## AgPd(IO3)3 in P-1
r²SCAN results
electron DOS mass mde: 5.6 m0
CB effective density of states at 300 K: 3.3e+20 cm^-3
energy separation to the next conduction band: 0.17 eV
mh: 11 m0
density-of-states mass md* for holes: 7.5 m0
VB effective density of states at 300 K: 5.1e+20 cm^-3

## Ag2AuIn in F-43m
r²SCAN results
optical dielectric constant (real part, 633 nm): -6.7
imaginary part of the dielectric function at 633 nm: 4.8